Calculated properties

When TiCuAl5 [P4/mmm] is calculated with HSE06, the lowest zone-center optical phonon frequency (negative if imaginary) is 147.6 cm-1. We ran SCAN on Cu4TiS4 [I-42m] and found that its calculated bandgap energy is 1.60 eV. We ran r2SCAN+SOC on ordered V$_{2}$In$_{0.5}$Ga$_{0.5}$ [C2/m] and found that its volume per atom is 14.8 Å³ per atom. We ran PET-OMat-S+D3(BJ) (machine-learned potential) on half-Heusler TiCoAs (remark: without LO-TO splitting) and found that its highest-frequency Γ mode without LO–TO splitting is 296 cm-1. We ran PET-MAD-S 1.6 (machine-learned potential) on SrMg2AsP [P3m1] (1 + 1 superlattice) and found that its Θ$_{D}$ (elastic) is 401.2 K. When TiSi$_{2}$O$_{6}$ [C2] is calculated with r²SCAN, the bulk elastic modulus is 22 GPa. We ran rVV10 on Sn3PtS6Se2 [P3m1] and found that its bulk elastic modulus is 39 GPa. When La2LuAlS6 [R3] is calculated with HSE06, the volume per atom is 23.3 Å³ per atom. We ran r2SCAN+D3(BJ) on P2O3 [R3m] and found that its calculated bandgap energy is 4.26 eV. We ran r2SCAN+D3(BJ)-ATM+SOC on LuAlCl6 [C2] and found that its E$_{form}$ is -2.21 eV atom⁻¹. We ran MACE-MPA-0 (machine-learned potential) on Ag$_{3}$SbO$_{4}$ [R3c] (remark: doubtful) and found that its C$_{44}$ is 12.67 GPa, its ν$_{H}$ is 0.444, its longitudinal acoustic velocity (polycrystalline average) is 3.562 km s⁻¹, its aggregate shear-wave velocity V$_{S}$ is 1.133 km s⁻¹ and its Θ$_{D}$ (elastic) is 152.4 K. When CaPdNiP$_{2}$ [I-4m2] (+2.4% uniaxial strain parallel to [001]) is calculated with PBEsol, the lowest zone-center optical phonon frequency (negative if imaginary) is 97.58 cm-1.